Calculated properties

When the Ru-Rh-Al compound RuRhAl2 [P4/mmm] is calculated with HSE (remark: doubtful: it includes the strain energy of another functional's geometry), the energy of formation is -1.2 eV/atom. When GeHfO7SiSn [P1] is calculated with DFT-LDA (remark: doubtful: it includes the strain energy of another functional's geometry), the energy of formation is -2.6 eV/atom. We ran MACE-MPA-0 (machine-learned potential) on Au2SSe3SiSr [P1] and found that its energy of formation is -0.7 eV/atom. When Ba2Se5S [C2] is calculated with r²SCAN, the energy of formation is -1.2 eV/atom. When the Sr-Li-Al compound SrLi2Al3 [P6/mmm] is calculated with PET-MAD-S 1.6 (machine-learned potential), the energy of formation is -0.2 eV/atom. When LaGeAl [P63/mmc] is calculated with GGA-PBEsol, the energy of formation is -0.7 eV/atom. We ran DFT-LDA on Pb4HgTeSe4 [I4/m] (remark: doubtful: it includes the strain energy of another functional's geometry) and found that its energy of formation is -0.4 eV/atom. We ran DFT-LDA on the Ni-Pd-Sn compound Ni2PdSn [P4/mmm] and found that its energy of formation is -0.3 eV/atom. We ran GGA-PBEsol on InGa3TiSb5 (indium gallium titanium antimonide) [R3m] and found that its energy of formation is 0.0 eV/atom. When FInO3Pb2 [P4/nmm] is calculated with optB86b-vdW (remark: doubtful: it includes the strain energy of another functional's geometry), the energy of formation is -1.6 eV/atom. When the Ti-Mo-Ru compound Ti2MoRu [Fm-3m] is calculated with mBEEF, the energy of formation is -0.4 eV/atom. We ran r²SCAN on CaCd2Zn2Se5 [R3m] and found that its energy of formation is -1.0 eV/atom. We ran HSE on the Rh-Cu compound RhCu7 [Fm-3m] and found that its energy of formation is 0.0 eV/atom. When the Ca-Cu-In compound CaCuIn5 [P4/mmm] is calculated with PET-OMat-S (machine-learned potential), the energy of formation is -0.2 eV/atom. We ran HSE on PtIrSi (platinum iridium silicide) [F-43m] (remark: doubtful: it includes the strain energy of another functional's geometry) and found that its energy of formation is -0.8 eV/atom. We ran r2SCAN+D3(BJ) on In2Ga2Te5Se [Cm] and found that its energy of formation is -0.4 eV/atom. We ran optB88-vdW on SnPt2S6 (tin platinum sulfide) [C2/m] (remark: doubtful: it includes the strain energy of another functional's geometry) and found that its energy of formation is -0.5 eV/atom. When the Ba-Ca compound Ba3Ca [P4/mmm] is calculated with r2SCAN-L (remark: doubtful: it includes the strain energy of another functional's geometry), the energy of formation is 0.0 eV/atom. We ran vdW-DF3-opt2 on SrCaBr2 [R-3m] and found that its energy of formation is -1.6 eV/atom. When Mg2Zn2CdO5 [Cm] is calculated with HSE, the energy of formation is -1.9 eV/atom. We ran SCAN on the Y-Al-Sn compound YAlSn [P-6m2] and found that its energy of formation is -0.5 eV/atom. We ran r2SCAN+SOC on CGePb2 [P3m1] and found that its energy of formation is 1.0 eV/atom. We ran PET-OMat-S (machine-learned potential) on SrMgCu2Zn2 [P-3m1] and found that its energy of formation is -0.2 eV/atom. When wurtzite CdO [P63mc] (started as Cmc21) is calculated with WC, the energy of formation is -1.0 eV/atom. In the lab, CdO (monteponite, Fm-3m) shows a formation enthalpy of -61.7 kcal/mol (298 K).